Simulation summary

When monoclinic Y5Co (space group C2/m) is calculated with r2SCAN, the Drude plasma energy ħΩ_p is 1.58 eV, the v_F,rms is 2.00 ×10⁵ m/s, the product of resistivity and mean free path is 42.4 ×10⁻¹⁶ Ω m², the lowest Drude plasma frequency is 0.99 eV, the largest intraband plasma frequency is 2.15 eV and the figure of merit ρλ along the optimal transport axis is 24.2 ×10⁻¹⁶ Ω m².
We ran r2SCAN on tetragonal RbK2CdH5 (space group I4/mcm) and found that its heat of formation is -0.26 eV per atom.
When Ca2Pt4GaSi3 (space group P-4m2) is calculated with r2SCAN, the volume-normalized absorption cross section of a small nanosphere in water (400–700 nm) is 27 μm²/μm³ and the volume-normalized absorption cross section of a small nanosphere in water (700–1350 nm) is 4.9 μm²/μm³.
We ran r2SCAN on Ti2Cr2AlC3 (space group P63/mmc) and found that its bulk modulus B_0 is 183 GPa.
When monoclinic HfPd6Cu2 (space group C2/m) is calculated with r2SCAN, the average interband ε₂ between 800 and 2500 nm is 46.
When monoclinic Ac2HgO4 (space group C2/m) is calculated with r2SCAN shifted to the HSE06 gap, the threshold energy for direct absorption of 1 per micrometer is 4.07 eV, the calculated absorption onset energy minus bandgap is 0.52 eV, the threshold energy for direct absorption of 10 per micrometer is 4.55 eV, the direct-transition absorption coefficient α(589 nm) is 0.00 per μm and the ideal solar cell efficiency for a 0.5 μm thick absorber with direct absorption only is 0.1 %.
When orthorhombic C18H15Br2Sb (space group Fdd2) is calculated with r2SCAN+rVV10, the volume per atom is 11.7 Å³ per atom.
When orthorhombic Hf2ZrN (space group Cmmm) is calculated with r2SCAN, the magnitude of e²qQ/h at the Zr site is 18.8 MHz, the position of the highest-frequency peak in the zirconium NQR spectrum is 5.63 MHz, the nitrogen electric field gradient (V_zz) is 2.15 ×10²¹ V/m², the quadrupole asymmetry parameter for nitrogen is 0.23, the magnitude of e²qQ/h at the N site is 1.06 MHz and the position of the highest-frequency peak in the nitrogen NQR spectrum is 0.858 MHz.